DFT results

rMS-RPBEl run on orthorhombic Rh2HgPdO6 [Cmmm], Cl-for-O substitution (ClO) (2-fold site), 1 out of 18 finished: D(E) averaged from about 0.4 eV below to about 0.4 eV above EF = 0.599 states/eV per atom